HfTi3Ni4Si4 (space group P-43m), neutral Ni-on-Si antisite (site 2 of 2), 24-atom cell by DFT-r2SCAN => average nearest-neighbor outward relaxation at the defect site 0.063 angstrom, largest atomic shift in the host crystal 0.068 angstrom
Pt5AgZn6 (space group Cmmm), (010) surface, 6.0 Å film by vdW-DF2 (remark: doubtful) => vacuum work function 5.07 eV
Ba2TiSnO6 (space group Pmm2), S substituting for O (site 1 of 5), 1 in 24 by SevenNet-l3i5 (machine-learned potential) => ΔE_sub 3.57 eV
TeSeO₄ (space group Pmc2₁, #26) by rev-vdW-DF2 => optical absorption threshold at 10 per micron 3.560 eV, reflectivity R(λ = 589 nm) 18.54 %, refractive index at a wavelength of 589 nm 2.512, optical extinction coefficient at a wavelength of 589 nm 0.000, refractive index at a wavelength of 193 nm 1.796, optical extinction coefficient at a wavelength of 193 nm 1.629
LaScGa₂ (space group P4/mmm, #123), Li_Ga defect, 12.5% Li substitution by HISS => D(E) averaged from about 0.4 eV below to about 0.4 eV above EF 0.432 states/eV per atom
NaP4N7 (space group C2/c), Sn substituting for P (site 1 of 2), 1 in 16 by DFT-r2SCAN => total spin magnetic moment of the cell 1 μB, maximum atom-resolved spin moment 0.454 μB
Ba₅Ta₄O₁₅ (space group P3̄m1, #164) by DFT (LDA) (remark: doubtful: it includes the strain energy of another functional's geometry) => ΔHf -3.38 eV per atom
Na4LiI5 (space group R-3m), neutral I vacancy (site 2 of 3), 30-atom cell by DFT-PBEsol => total spin magnetic moment of the cell 1 μB, maximum atom-resolved spin moment 0.034 μB
ordered Sn₀.₀₆₂₅Ge₀.₁₂₅Si₀.₈₁₂₅ (space group P4̄2m, #111) by LMBJ => calculated largest gap near EF 0.933 eV, calculated energy gap between occupied and unoccupied states 0.933 eV
Ti3RhPt2, (110) film, about 8 Å thick ({110} on the underlying tetragonal axes), with Pd for the outermost Pt by DFT-PBEsol => D(E) averaged from about 0.2 eV below to about 0.2 eV above EF 1.346 states/eV per atom, spin polarization ratio near the Fermi energy 0.82 %, maximum atom-resolved spin moment 0.082 μB
Nb4W3Mo2 (space group P-3m1), (10-10) surface, 15.6 Å film by DFT-PBEsol => surface energy σ 3.34 J m⁻²
Cu₃In₂GaSe₆ (space group C2, #5), Mn_Cu defect (site 2 of 4), on 1 of 6 sublattice sites by DFT (LDA) (remark: doubtful: the moment doesn't fit the electron count, so bands are partly filled on this k-mesh) => total spin magnetic moment of the cell 4.374 μB, maximum atom-resolved spin moment 3.894 μB
Mg₄Pd₃In (space group P4/mmm, #123), Sn_Mg defect, on 1 of 16 sublattice sites by DFT-PBEsol => ΔE_sub 0.20 eV
Ba₂PdGa₂ (space group C2/m, #12), (010) slab, 8.6 Å thin film by DFT-PBEsol => mean distance to the closest neighbouring atom 2.801 angstrom, extent of the slab's atomic coordinates along the surface normal 7.116 angstrom, shortest interatomic contact 2.439 angstrom
MgNbCo2 (space group Fm-3m), (110) surface, 10.6 Å film by DFT-HSE06 (remark: doubtful: it includes the strain energy of another functional's geometry) => surface energy σ 1.77 J m⁻²
PtPd₃Cu₃ (space group R3̄, #148), v_Pd (q = 0) defect, 28-atom supercell, referenced to the pure elements by r²SCAN+SOC (remark: doubtful: it includes the strain energy of another functional's geometry) => E_f 1.30 eV
NiBF₅ (space group C2/c, #15), S_F defect (site 1 of 3), on 1 of 20 sublattice sites by DFT-r2SCAN (remark: not the ground state) => total spin magnetic moment of the cell 9 μB, maximum atom-resolved spin moment 1.770 μB
Y₃NiSn₅ (space group P6̄2m, #189) by DFT (LDA) => D(E) averaged from about 0.2 eV below to about 0.2 eV above EF 0.608 states/eV per atom
BaCO₃ (space group Ama2, #40), K_Ba defect, 12.5% K substitution by DFT-PBEsol => mean dopant-site bond length (CN = 6) 2.849 angstrom, change in cell volume per atom 0.250 %
Ti₂MnIr₂CuGa₂ (space group P4̄m2, #115) by HSE12s => D(E) averaged from about 0.4 eV below to about 0.4 eV above EF 0.252 states/eV per atom
L10 CoPt (space group P4/mmm), W substituting for Pt, 1 in 16 by DFT-r2SCAN => D(E) averaged from about 0.4 eV below to about 0.4 eV above EF 0.872 states/eV per atom, spin polarization ratio near the Fermi energy -56.13 %, total spin magnetic moment of the cell 35.78 μB, maximum atom-resolved spin moment 2.140 μB
Mg₄Ag₅Sn (space group P4/mmm, #123), (110) slab, 9.6 Å thin film by r²SCAN+D3(BJ)-ATM => D(E) averaged from about 0.2 eV below to about 0.2 eV above EF 0.315 states/eV per atom
Al4P3As (space group P3m1), (11-20) surface, 5.8 Å film by PET-OMat-S+D3(BJ) (machine-learned potential) => surface energy σ 1.04 J m⁻²
Cd₄Se₂STe (space group Cm, #8) by DFT-r2SCAN => average electron effective mass 0.11 m_0